Task: estimate the r²SCAN result for hexagonal AlBiO₃ (space group P6₃/mmc) (in the unit cell of LuAlO₃).
Answer: mean electron mass 0.28 m_e

Task: estimate the r2SCAN+D4 result for monoclinic Al₆Se₅S (space group Cm) (remark: doubtful).
Answer: mean electron mass 0.47 m_e

Task: estimate the LDA (VWN) result for 2H-MoTe2 (space group P63/mmc).
Answer: mean electron mass 0.49 m_e

Task: estimate the vdW-DF-cx result for a 2D sheet of RbF (remark: doubtful).
Answer: mean electron mass 0.60 m_e

Q: What does GGA-PBEsol give for monoclinic AlGa₂BN₄ (space group Pm) ((001)-plane biaxial strain: -2%)?
A: The mean electron mass is 0.36 m_e.

Task: estimate the PBE+D3(BJ) result for tetragonal Sn₅ZnO₆ (space group P4mm).
Answer: mean electron mass 0.36 m_e

Q: What does GGA-PBE give for rhombohedral InYO₃ (space group R32)?
A: The mean electron mass is 0.33 m_e.

Task: estimate the GGA-PBEsol result for orthorhombic ZrSiO₄ (space group P2₁2₁2).
Answer: mean electron mass 0.97 m_e

Q: What does GGA-PBE give for tetragonal SnSiO₄ (space group I4̄) (in the unit cell of GeSiO₄)?
A: The mean electron mass is 0.83 m_e.

Task: estimate the LDA result for SiGeO4 (space group P-421m).
Answer: mean electron mass 0.33 m_e

Experimentally, unstrained SiC (α, P63mc) has an electron mass of 0.6 m_e (averaged effective mass).
Q: What does rev-vdW-DF2 give for hexagonal SiC (space group P6̄m2) ((0001)-plane biaxial strain: +1.2%)?
A: The mean electron mass is 0.37 m_e.

Q: What does LDA give for cubic Hf₂CaBaO₆ (space group Fm3̄m)?
A: The mean electron mass is 0.46 m_e.

Task: estimate the PBE+D3(BJ) result for trigonal W₄S₇Te (space group P3m1) (-3% axial strain in the [112̄0] direction).
Answer: mean electron mass 0.65 m_e

Task: estimate the PBEsol+SOC result for a 2D sheet of Bi₂PbTe₄.
Answer: mean electron mass 0.11 m_e

Q: What does r2SCAN+D3(BJ) give for trigonal Mo₂S₃Te (space group P3m1) ((0001)-plane biaxial strain: -4.5%, cell clamped out of plane)?
A: The mean electron mass is 0.48 m_e.

Q: What does RPBE give for orthorhombic Zr₃HfO₈ (space group Pmm2) (-0.8% axial strain in the [010] direction)?
A: The mean electron mass is 0.83 m_e.